First-principles data

crystal	symmetry	case	method	remark	result
orthorhombic SrCa$_{3}$Ge$_{2}$	Pmc2$_{1}$, No. 26	-	DFT-HSE06	-	a-axis length 4.910 Å; cell parameter along the b axis 9.118 Å; unit-cell edge length c 7.948 Å; volumetric mass density 3.296 g/cm^3; mean nearest-neighbour (NN) spacing 3.078 Å; average distance between Ge and its 9 nearest neighbours 3.267 Å
orthorhombic zinc metasilicate (010)	Pnc2, No. 30	14.4 Å film	DFT-r2SCAN	-	surface formation energy 0.91 J/m2
orthorhombic Co$_{5}$Al$_{3}$Ga$_{3}$	Imm2, No. 44	-	DFT-PBEsol	-	average volume per atom 12.1 A^3/atom
monoclinic Fe$_{2}$Pd$_{8}$Al (100)	C2/m, No. 12	19.8 Å film	GAM	-	electronic DOS in a window of about ±0.2 eV centered on the Fermi energy 0.674 states/eV per atom; DOS spin polarization near E$_{F}$ -57.21 %; maximum atom-resolved spin moment 3.445 μ_B
triclinic RhSnS	P-1, No. 2	Se$_{S}$ defect, 1 in 12	PET-MAD-S 1.6 (machine-learned potential)	-	energy of substitution 0.20 eV
tetragonal Sr$_{2}$MgPd$_{4}$Si$_{3}$	P-4m2, No. 115	-	MN15-L	-	electronic DOS in a window of about ±0.4 eV centered on the Fermi energy 0.498 states/eV per atom
monoclinic MoGe$_{2}$O$_{6}$ (001)	C2/c, No. 15	7.9 Å film	HSEsol	doubtful: this k-mesh is coarse for a metal	electron work function 5.94 eV
tetragonal Fe$_{2}$SSe	P4mm, No. 99	neutral V$_{Se}$ defect, 32-atom cell	rVV10	doubtful	average outward displacement of the defect's nearest neighbors -0.041 Å; maximum host-atom displacement 0.113 Å
trigonal RbMgIrCl$_{6}$	P312, No. 149	neutral H$_{i}$ defect, 27-atom cell, from the pure elements	SevenNet-0+D3(BJ) (machine-learned potential)	-	defect formation energy 0.00 eV
CsRbBr2F2	I4mm	-	PET-MAD-S 1.6 (machine-learned potential)	without LO-TO splitting	ω$_{max}$(Γ) 291 cm-1
hexagonal Ca$_{6}$Cu$_{6}$AsP$_{3}$Sb$_{2}$	P-6, No. 174	-	N12	doubtful: it includes the strain energy of another functional's geometry	ΔE$_{f}$ -0.66 eV per atom
CaCd2SbBr3	P4/mmm	-	DFT (LDA)	-	average volume per atom 28.0 A^3/atom